Computed values

MACE-MPA-0 (machine-learned potential) predicts that orthorhombic Mn<sub>2</sub>Co<sub>3</sub>Al (#65) has a frequency of the lowest Γ-point optical mode (negative values denote imaginary frequencies) of 127.5 cm-1. r2SCAN gives ZrMnCoGe (F-43m) (+3% biaxial strain in the (001) plane) a frequency of the lowest Γ-point optical mode (negative values denote imaginary frequencies) of 169.4 cm-1.